Calculated properties

At the r2SCAN meta-GGA level, Ca$_{2}$NiRhZn (Imm2, #44) (9 GPa) shows a lowest optical phonon at the zone centre (negative if imaginary) of 119.5 cm⁻¹.

According to PET-OMAD-S+D3(BJ) (machine-learned potential), AgCl$_{6}$Ta (R$\bar{3}$, #148) (biaxial ε$_{∥}$ = +1.5%, (0001) plane) has a lowest optical phonon at the zone centre (negative if imaginary) of 51.55 cm⁻¹.

According to DFT (PBEsol), Ge$_{2}$HfTi$_{3}$ (I4mm, #107) has a lowest optical phonon at the zone centre (negative if imaginary) of 104.5 cm⁻¹.

At the rev-vdW-DF2 level, BiSeBr (P63mc) shows a lowest optical phonon at the zone centre (negative if imaginary) of 19.35 cm⁻¹.

At the HSE06 hybrid DFT level, MgRhZr$_{2}$ (P4mm, #99) (1.5 GPa) shows a lowest optical phonon at the zone centre (negative if imaginary) of 130.5 cm⁻¹.

According to DFT (PBEsol), Ag$_{3}$AuCu$_{2}$Sn$_{2}$ (Amm2, #38) has a lowest optical phonon at the zone centre (negative if imaginary) of 52.85 cm⁻¹, an electron-phonon coupling constant λ of 0.444 and an electrons' mean free path at 300 K of 9.074 nm.

According to DFT (PBEsol), HfPRh (F$\bar{4}$3m, #216) has a lowest optical phonon at the zone centre (negative if imaginary) of 213.6 cm⁻¹ and a birefringence (extraordinary less ordinary index) of 0.000.

At the r2SCAN meta-GGA level, GaAlAsSb (Pmc21) (-0.5% biaxial strain in the (100) plane) shows a lowest optical phonon at the zone centre (negative if imaginary) of 53.08 cm⁻¹.